First-principles data

PBE predicts that PbWO4 (I4_1/amd) has a volumetric mass density of 7.012 g/cc, a mean nearest-neighbor separation of 1.927 Å, a lattice parameter along the a axis of 7.853 Å, a lattice parameter c of 6.990 Å and a mean bond length between the Pb site and its 8 nearest neighbours of 2.688 Å. When PbWO4 (stolzite (scheelite type), I41/a) is measured, the density is 8.411 g/cm³ (298 K, X-ray density, X-ray diffraction).
HSE06 predicts that arsenopyrite (FeAsS) (remark: doubtful: the step to a band edge, which was taken from another method's bands, may not hold here) has a theoretical band gap of 1.45 eV. Experimentally, it has a band gap of 0.78 eV.
PBEsol gives TaTiN2 (P-6) ((0001) in-plane biaxial strain of -0.75%) a volume of 10.6 Å³/atom.
WC predicts that an atomically thin sheet of BiSbSeTe2 has an E_vac − E_CBM of 3.76 eV.
PBEsol predicts that CuZr (Cmcm) has a formation enthalpy of -0.14 eV atom⁻¹.
PBE predicts that Pb2TiSnO6 (Fm-3m) (uniaxial strain ∥ [110]: -1%) (remark: doubtful) has a conduction-band effective mass of 0.31 mₑ.
PET-OMat-S (machine-learned potential) predicts that In5Al2N7 (C2) has a bulk modulus B of 137 GPa.
rev-vdW-DF2 predicts that InGaS3 (C2/m) has a conduction-band effective mass of 0.12 mₑ.
r2SCAN gives GeSSe (P3m1) (remark: doubtful: it includes the strain energy of another functional's geometry) a formation enthalpy of -0.20 eV atom⁻¹.
PBEsol gives ThFe4Al8 (I4/mmm) (uniaxial strain ∥ [110]: +1.5%) a total magnetic moment per atom of 0.39 Bohr magnetons per atom.
r2SCAN gives ordered PbGe0.25Sn0.75 (P2) (uniaxial strain ∥ [001]: -2%) a volume of 36.6 Å³/atom.
PET-OMat-S (machine-learned potential) gives MoSiC2 (P3m1) ((0001) in-plane biaxial strain of +0.8%) a lowest optical-branch frequency at the BZ center (negative for an imaginary mode) of 140.7 cm^-1.